Computed values

Calculations on Ce₂YPaO₈ [I4̄m2, No. 119] with r2SCAN meta-GGA yield a theoretical E_g (direct) of 2.34 eV.

Calculations on FeCN3H6S2 [C2/c] with HSE06 hybrid DFT yield a theoretical E_g (direct) of 3.06 eV.

Calculations on Cs₂BeMoO₄ [I4̄, No. 82] with r2SCAN meta-GGA yield a theoretical E_g (direct) of 1.08 eV.

Calculations on Al3SbO6 [P-3] with r²SCAN+rVV10 yield a theoretical E_g (direct) of 3.87 eV.

Calculations on Sn₃S₅ [P2₁/m, No. 11] with r²SCAN+rVV10 yield a theoretical E_g (direct) of 0.75 eV.

Calculations on Hg₄SiO₄ [Cc, No. 9] with r²SCAN+rVV10 yield a theoretical E_g (direct) of 1.19 eV.

Calculations on Li5Cd4Al2VS12 [P2] with HSE06 hybrid DFT yield a theoretical E_g (direct) of 1.68 eV.

With HSE06 hybrid DFT, we obtain for ZnScGaZrN₄ [P3m1, No. 156] a theoretical E_g (direct) of 3.08 eV and a theoretical band-gap energy (incl. SOC) of 2.22 eV.